DFT results

## orthorhombic Ba<sub>2</sub>SeTe(010) slab in Pmmn, #59, t<sub>film</sub> = 16.9 Å
PBEsol results
surface formation energy: 0.29 J m⁻²

## Ir2Rh, (001) film, about 11 Å thick, with Co for the outermost Rh
v2-sregTM results
total magnetic moment per atom: 0.28 μ_B/atom

## monoclinic Ba<sub>2</sub>Hf<sub>3</sub>O<sub>8</sub>(110) slab in C2/m, #12, t<sub>film</sub> = 11.4 Å
PBEsol results
surface formation energy: 0.92 J m⁻²

## ScZr2Fe in Pnma
SevenNet-l3i5 (machine-learned potential) results
isotropic shear modulus μ (Hill approximation): 24.38 GPa
E<sub>VRH</sub>: 67.08 GPa
isotropic Poisson ratio (VRH): 0.376

## orthorhombic BaBF<sub>5</sub>(100) slab in Pmn2<sub>1</sub>, #31, t<sub>film</sub> = 5.0 Å
r²SCAN results
VBM depth below vacuum: 9.41 eV

## monoclinic CaSn<sub>2</sub>Se<sub>3</sub> in C2/m, #12
PET-OMat-S (machine-learned potential) results
remark: without LO-TO splitting
highest phonon wavenumber at q = 0 (without LO–TO splitting): 175 1/cm

## tetragonal Sr<sub>5</sub>Si<sub>2</sub>Bi in I4/mcm, #140
r²SCAN results
average DOS within approximately ±0.4 eV of the Fermi level: 0.295 states/eV per atom

## Y2S2Se in Immm, (010) surface, 10.7 Å film
SevenNet-l3i5 (machine-learned potential) results
surface formation energy: 0.41 J m⁻²

## RhSn in P63/mmc
MS-B86bl results
average DOS within approximately ±0.2 eV of the Fermi level: 0.377 states/eV per atom
avg. Fermi velocity v<sub>F</sub>: 7.986 10⁵ m/s

## orthorhombic TiCoAl<sub>4</sub>(010) slab in Amm2, #38, t<sub>film</sub> = 5.9 Å
MACE-MPA-0 (machine-learned potential) results
surface formation energy: 1.50 J m⁻²

## monoclinic CdBe<sub>2</sub>S<sub>3</sub> in Cc, #9
HSE06 results
mean atomic volume: 17.3 Å^3/atom

## tetragonal VW<sub>2</sub>Cr<sub>3</sub>(101) slab in P4/mmm, #123, t<sub>film</sub> = 11.2 Å
PBEsol results
surface formation energy: 3.91 J m⁻²

## rhombohedral Mg<sub>2</sub>La<sub>3</sub>Al<sub>7</sub> in R-3m, #166
HSE06 results
average DOS within approximately ±0.4 eV of the Fermi level: 0.326 states/eV per atom

## BeO in P63/m, (0001) surface, 8.3 Å film
SCAN results
remark: doubtful: it includes the strain energy of another functional's geometry
surface formation energy: 1.37 J m⁻²

## orthorhombic La<sub>2</sub>Ni<sub>2</sub>Au in Cmmm, #65, substitutional Ba on the La site, 8.33% Ba doping
PBEsol results
average DOS within approximately ±0.4 eV of the Fermi level: 0.741 states/eV per atom

## TaCoBa4O8 in Cmmm, cesium on the barium site (site 2 of 2), 1/12 substitution
AK13 results
total spin moment m<sub>s</sub> of the cell: 11 μB
largest single-site spin moment (m<sub>max</sub>): 2.987 μB